1. 2H-aluminum nitride, nearest-neighbor Li_Al–Ti_Al pair, charge +1, spin 1, about C1 symmetry, nucleus: Al with 4 N at 1.87 to 1.90 Å, 3.18 Å from the atom with the most spin: r²SCAN on HSE06 geometries (remark: the ground state is unsure) quadrupole coupling constant CQ(²⁷Al) 4.12 MHz, Voronoi spin population of the atom -0.003 electrons
2. alpha-Al2O3 (R-3c), Ir on Al's site, charge -3, spin 1/2, about C1 symmetry, nucleus: Al with 6 O at 1.89 to 2.08 Å, 2.56 Å from the atom with the most spin: HSE06 hybrid DFT (remark: this charge is never the stable one) quadrupole coupling constant CQ(²⁷Al) 3.78 MHz, quadrupolar asymmetry parameter ηQ 0.48, Voronoi spin population of the atom 0.036 electrons, integrated s spin density inside the atomic PAW sphere 0.003 electrons, p-orbital spin population in the atom's PAW sphere 0.006 electrons, atomic d spin population ρd (PAW sphere) 0.005 electrons
3. 4H-silicon carbide, nearest-neighbor Al_Si–O_C pair, 4H polytype, charge 0, spin 1/2, on the hexagonal site of C and the quasi-cubic site of Si, about C1 symmetry, nucleus: Al with 1 O at 1.94 Å and 3 C at 1.95 to 1.97 Å, part of the defect, 3.31 Å from the atom with the most spin: DD-PBE0 on HSE06 geometries quadrupole coupling constant CQ(²⁷Al) 16.9 MHz, Voronoi spin population of the atom 0.023 electrons
4. monoclinic hafnia, nearest-neighbor Al_Hf–Sn_Hf pair, charge 0, spin 1/2, about C1 symmetry, nucleus: Al with 6 O at 1.85 to 2.11 Å, part of the defect, 2.11 Å from the atom with the most spin: r²SCAN on HSE06 geometries (remark: a lower, rearranged state exists) quadrupole coupling constant CQ(²⁷Al) 5.79 MHz, Voronoi spin population of the atom -0.008 electrons
5. HfSiO4 (I41/amd), Al on Si's site next to Ti on Hf's site, charge 0, spin 1/2, about Cs symmetry, nucleus: Al with 4 O at 1.70 to 1.83 Å, part of the defect, 1.83 Å from the atom with the most spin: DD-PBE0 on HSE06 geometries (remark: the sign means little, as η is near 1) quadrupole coupling constant CQ(²⁷Al) 13.3 MHz